We ran HSE06 on the point defect Cr$_{Zr}$ in lead zirconium oxide (PbZrO$_3$) [Pbam, #55] (each chemical potential set to the energy per atom of the pure element) (remark: a hybrid suits this metal reservoir poorly; not checked against measurements) and found that its formation energy in the -2 charge state with the Fermi level at the valence band maximum is 9.93 eV and its formation energy in the -4 charge state with the Fermi level at the valence band maximum is 17.32 eV.

We ran r2SCAN on an In atom (neighbours O at 2.10, 2.14, 2.18, 2.27, 2.32 and 2.39 Å; nearest metal In at 3.15 Å; 2.4 Å from the defect) at interstitial H (charge +1; as a hydroxyl; nearest metals In at 2.4 Å, In at 2.7 Å, In at 2.8 Å, In at 2.9 Å and In at 3.7 Å) in amorphous In2O3 (remark: such values missed their lab check, which had only other elements; a learned potential made the glass) and found that its ¹¹⁵In NMR quadrupolar coupling parameter C_Q is -212 MHz and its electric field gradient asymmetry parameter is 0.42.

When an In atom (neighbours O at 2.15, 2.16, 2.16, 2.19 and 2.21 Å; nearest metal In at 3.25 Å; 4.23 Å from the defect) at an O vacancy holding one H (charge 0; as H on metal; the missing O was bonded to 2 In and 2 Zn; nearest metals Zn at 2.0 Å, In at 2.1 Å, In at 2.1 Å, Zn at 3.2 Å and Zn at 3.5 Å) in In-Ga-Zn oxide (amorphous, 5:1:3 metal atomic ratio) is calculated with LAK on r2SCAN geometries (remark: not checked against measurements; a learned potential made the glass; it may ionize in a larger cell; the isotropic part lacks core polarization; this form is never the stable one in HSE06), the a$_{iso}$(¹¹⁵In) is 37.4 MHz, the principal value of A(¹¹⁵In) with the smallest magnitude is 37.1 MHz, the ¹¹⁵In hyperfine coupling tensor principal component (intermediate in magnitude) is 37.2 MHz and the principal ¹¹⁵In hyperfine coupling constant of greatest magnitude is 37.8 MHz.

We ran r2SCAN+rVV10 on the reaction SiCl3* → SiCl2* + Cl* (further dissociation; following Si2Cl6 → SiCl3* + SiCl3*; the grafted Si is bonded to one Si of the surface; SiCl3 = trichlorosilyl) on bare Si(100), with buckled dimers (p(2×2)) (1.18 nm² cell) and found that its formed Cl-Si bond length in the final state (FS) is 2.09 Å and its new Si-Si bond length in the product is 2.42 Å.

We ran r2SCAN on an O atom (bonded to 3 Ga; 2.84 Å from the defect) at an O vacancy (charge 0; the missing O was bonded to 2 Ga and 1 Zn; nearest metals Ga at 1.5 Å, Ga at 1.6 Å, Zn at 3.3 Å, Ga at 3.3 Å and Ga at 3.5 Å) in amorphous Ga-Zn oxide (Ga:Zn = 2:1) (remark: not checked against measurements; a learned potential made the glass; with the core hole its sign may differ) and found that its initial-state O 1s core-level shift (CLS) from the mean O binding energy in the defect-free film is 0.29 eV and its initial-state oxygen 1s core-electron binding energy minus that of the same atom without the defect is -0.13 eV.

We ran HSE06 on the Al$_{Si}$–Al$_{Si}$ complex in 4H-carborundum [P6$_3$mc, #186] (4H polytype, charge 0, spin 1, on the quasi-cubic site of Si and the quasi-cubic site of Si, about Cs symmetry, nucleus: Si with 4 C at 1.83 to 1.90 Å, 1.83 Å from the atom with the most spin) (remark: the ground state is unsure; probably depends on the cell's size; the isotropic part lacks core polarization) and found that its ²⁹Si A-tensor principal component of least magnitude is 14.5 MHz, its ²⁹Si A-tensor principal component of second-largest magnitude is 14.9 MHz and its largest-magnitude principal component of A(²⁹Si) is 15.0 MHz.

When the C$_{P}$–Se$_{P}$ complex in zincblende indium monophosphide (charge 0, Cs symmetry, local vibrational mode: the highest of 3, mainly a stretch of In-C) is calculated with RPBE at r2SCAN's lattice, the harmonic vibrational frequency (64-site supercell, single k-point) is 536 cm-1.

When the Cl$_{O}$–Ge$_{Al}$ complex in alpha-aluminium oxide [R-3c, #167] (charge -1, spin 1/2, about C1 symmetry, nucleus: Al with 6 O at 1.87 to 2.06 Å, 2.82 Å from the atom with the most spin) is calculated with HSE06 (remark: the isotropic part lacks core polarization), the a$_{iso}$(²⁷Al) is 45.8 MHz and the axial part b of the aluminum-27 hyperfine interaction (A∥ = A$_{iso}$ + 2b) is 5.72 MHz.

When S diffusion along the (10-12)[1-210] symmetric tilt grain boundary in hcp Ru is calculated with RPBE (remark: the same calculation in r2SCAN missed its lab check), the ΔE for moving the solute from its most stable bulk Ru site to the segregation site (negative = downhill) is -1.32 eV.

When the reaction O-H* + O-ZnEt* → (O)2Zn* + C2H6 (later ligand exchange; following O-H* + ZnEt2 → O-ZnEt* + C2H6; the grafted Zn is bonded to two O and one OH of the surface) on hydroxylated HfO$_2$(001) of the monoclinic phase, with 7.6 bridging OH groups per nm² (simulation cell of area 1.06 nm²) is calculated with r2SCAN+rVV10, the zero-point energy correction to the activation energy is -0.12 eV and the ZPE correction to the reaction energy, to the separated products is 0.00 eV.

When the Li$_{Ga}$–Sc$_{Ga}$ complex in wurtzite gallium mononitride [P6$_3$mc, #186] (charge 0, spin 1, about Cs symmetry, nucleus: Ga with 4 N at 1.93 to 1.95 Å, 1.95 Å from the atom with the most spin, mean of 2 alike) is calculated with DD-PBE0 on HSE06 geometries, the ⁶⁹Ga quadrupole coupling constant is 13.2 MHz and the net unpaired spin inside the atomic Voronoi polyhedron is -0.005 electrons.

We ran RPBE on a single Ag atom adsorbed on the Ni(111) surface at a biaxial tensile strain of 1.5% and found that its shortest distance to an Ni atom at the most stable adsorption site is 2.63 Å, its perpendicular height over the clean surface's highest atom, in the most favorable site is 2.16 Å, its Bader charge in the most favourable adsorption site is 0.04 e, its absolute value of the Hirshfeld-projected spin moment on the adatom, most stable site is 0.00 μB and its hcp−fcc hollow-site energy difference is 0.012 eV.